DFT results

When TbAg(C2O4)(SO4)·H2O (space group C2/m) is calculated with r2SCAN+rVV10, the 4d-projected electron count per Ag site in the occupied bands is 9.9, the mean energy of the filled silver 4d states measured from the valence band edge is -1.29 eV, the 5d-projected electron count per Tb site in the occupied bands is 1.2, the mean energy of the filled terbium 5d states measured from the valence band edge is -4.98 eV, the 1s-projected electron count per H site in the occupied bands is 0.3 and the mean energy of the filled hydrogen 1s states measured from the valence band edge is -7.84 eV.
When AlGe2ScZn (space group P3m1) is calculated with DFT (r2SCAN), the elastic tensor component C11 is 162 GPa, the elastic tensor component C12 is 55.1 GPa, the elastic tensor component C13 is 40.5 GPa, the elastic tensor component C33 is 149 GPa, the elastic tensor component C44 is 43.1 GPa and the elastic tensor component C14 is 7.3 GPa.
We ran r2SCAN+rVV10 on Ba2Mg2Sb3 (space group C2/m) and found that its hole effective mass along the b axis is 0.24 m₀, its hole effective mass mh* at 3° from the (001) normal is 0.70 m₀ and its hole effective mass at 3 degrees from the crystallographic a direction is 5.0 m₀.
When Ti3Ni2Rh2As4 (space group Pm) is calculated with DFT (r2SCAN), the shear modulus of elasticity is 63.4 GPa, the Young modulus is 168 GPa, the transverse contraction ratio is 0.32, the theoretical density is 7.58 g/cc, the bulk modulus B is 157 GPa and the universal anisotropy index A^U is 0.17.
We ran r2SCAN+rVV10 on BeCl3H4N (space group P1) and found that its first-neighbor distance r(N–H) is 1.02 Å and its first-neighbor distance r(Be–Cl) is 1.96 Å.
When Ba2Ge2MgO7 (space group P-421m) is calculated with DFT (r2SCAN), the mean Ba Bader volume is 24.8 Å³, the mean Mg Bader volume is 5.2 Å³, the mean Ge Bader volume is 8.4 Å³ and the mean O Bader volume is 17.6 Å³.
When YZr2Ir3 (space group P4/mmm) is calculated with DFT (r2SCAN), the enthalpy of formation is -0.89 eV per atom.
We ran DFT (r2SCAN) on Ca2Ir3PdGa4 (space group P-4m2) and found that its (ρλ)_max (worst transport axis) is 26.1 ×10⁻¹⁶ Ω m².
We ran DFT (r2SCAN) on CdNa2OTe (space group P4/mmm) and found that its sodium electric field gradient (Vzz) is -2.45 ×10²¹ V/m², its Na-site field-gradient asymmetry parameter is 0.12, its Na NQCC (absolute value) is 6.17 MHz, its highest pure quadrupole resonance frequency of sodium is 3.09 MHz, its cadmium electric field gradient (Vzz) is -17.1 ×10²¹ V/m² and its Cd-site field-gradient asymmetry parameter is 0.00.
We ran r2SCAN+rVV10 shifted to the HSE06 gap on C9H18CoN3OS2 (space group P-1) and found that its refractive index at 589 nm for light polarized at 18° to a is 1.87, its n (λ = 589 nm, E at 38° to b) is 1.92 and its 589 nm refractive index for polarization 46° off the c-axis is 2.14.
We ran DFT (r2SCAN) on Cs4IrO4 (space group C2/m) and found that its mean Cs Bader volume is 34.7 Å³, its mean Ir Bader volume is 20.2 Å³ and its mean O Bader volume is 16.1 Å³.
We ran r2SCAN+rVV10 on C9H6N2O (space group P-1) and found that its first-neighbor distance r(C–H) is 1.08 Å, its first-neighbor distance r(C–N) is 1.15 Å, its first-neighbor distance r(C–O) is 1.36 Å and its shortest C–C distance is 1.38 Å.
We ran DFT (r2SCAN) on GaIr2Ni4Si (space group P-4m2) and found that its average Bader charge of Ni is 0.12 e, its average Bader charge of Ir is -1.06 e, its average Bader charge of Ga is 0.63 e and its average Bader charge of Si is 1.03 e.
We ran DFT (r2SCAN) on Y2Zn5Al3 (space group P-4m2) and found that its 4d-projected electron count per Y site in the occupied bands is 2.5, its DOS-weighted average of E − EF over occupied Y 4d states is -1.99 eV, its 3d-projected electron count per Zn site in the occupied bands is 9.9, its DOS-weighted average of E − EF over occupied Zn 3d states is -7.55 eV, its 3p-projected electron count per Al site in the occupied bands is 2.7 and its DOS-weighted average of E − EF over occupied Al 3p states is -3.24 eV.
We ran DFT (r2SCAN) on the Mössbauer hyperfine parameters of 193Ir in CIrMgNi2 (space group P4/mmm) and found that its δIS (Ir, rel. to Ir metal) is 0.02 mm/s.
We ran DFT (r2SCAN) on Zr2Ni2As3 (space group C2/m) and found that its 4p-projected electron count per As site in the occupied bands is 3.8 and its DOS-weighted average of E − EF over occupied As 4p states is -4.14 eV.